{"compound": "In2Ga5N4As3", "space_group": "Cm", "method": "r2SCAN", "computed band gap [eV]": 0.0}
{"compound": "Li2CuP", "space_group": "F-43m", "system": "on the lattice of Li2CuAs", "method": "TASK", "computed band gap [eV]": 2.0}
{"compound": "SnS2", "space_group": "Pna21", "measured": "SnS2 (2H): band gap = 2.18 eV", "method": "HSE06", "computed band gap [eV]": 2.9}
{"compound": "Ti4CuInC2", "space_group": "P-6m2", "method": "HSE06", "computed band gap [eV]": 0.0}
{"compound": "MgB2C2", "space_group": "Pnnm", "system": "at 10 GPa", "method": "HSE06", "computed band gap [eV]": 1.9}
{"compound": "ordered BiAl0.5Ga0.5O3", "space_group": "Cm", "method": "HSE06", "computed band gap [eV]": 3.4}
{"compound": "CdZrPbO5", "space_group": "P-1", "method": "BLYP", "computed band gap [eV]": 1.3}
{"compound": "PtN2O2", "space_group": "R-3m", "system": "at 3 GPa", "method": "rVV10", "computed band gap [eV]": 1.5}
{"compound": "CaO2", "space_group": "C2/c", "method": "DD-RSH-CAM", "computed band gap [eV]": 7.9}
{"compound": "KInCl3", "space_group": "R3", "system": "-1% biaxial strain in the (0001) plane", "method": "HSEsol", "computed band gap [eV]": 2.9}
{"compound": "La2Pd2PSbO2", "space_group": "P4mm", "method": "PBEsol+DMFT", "computed band gap [eV]": 0.0}
{"compound": "In3Al2GaSb6", "space_group": "C2/m", "method": "HSE06", "computed band gap [eV]": 0.0}
{"compound": "Na2Al2Po3Te", "space_group": "Fmm2", "method": "PBEsol", "computed band gap [eV]": 0.9}
{"compound": "monoclinic Y2O3", "space_group": "C2/m", "system": "+0.75% uniaxial strain along [100]", "measured": "unstrained Y2O3 (Ia-3): band gap = 5.6 eV (approximate value)", "method": "DD-RSH-CAM", "computed band gap [eV]": 7.1}
{"compound": "V2IrC", "space_group": "R3m", "method": "PBEsol", "computed band gap [eV]": 0.0}
{"compound": "ordered MgSe0.5Te0.5", "space_group": "I-42d", "system": "+0.75% biaxial strain in the (100) plane", "method": "evGW0@PBEsol", "computed band gap [eV]": 3.6}
{"compound": "InGaBAlP4", "space_group": "Pm", "method": "rev-vdW-DF2", "computed band gap [eV]": 0.5}
{"compound": "PdCaF6", "space_group": "R-3", "method": "optB88-vdW", "computed band gap [eV]": 1.9}
{"compound": "HgBe3S2Se2", "space_group": "Pmm2", "system": "-0.8% biaxial strain in the (001) plane", "method": "HISS", "computed band gap [eV]": 2.7}
{"compound": "SrGaSb", "space_group": "P3m1", "method": "HSE06", "computed band gap [eV]": 0.3}
{"compound": "Au2In", "space_group": "I4/mcm", "method": "HSEsol", "computed band gap [eV]": 0.0}
{"compound": "HfSiO4", "space_group": "I41/amd", "measured": "HfSiO4 (amorphous): band gap = 6.0 eV", "method": "GW (G₀W₀@HSE06)", "computed band gap [eV]": 8.3}
{"compound": "Ca2LaAlO", "space_group": "P4/mmm", "method": "r2SCAN", "computed band gap [eV]": 0.0}
{"compound": "ordered BaS0.25Se0.75", "space_group": "Cmmm", "method": "B1WC", "computed band gap [eV]": 2.9}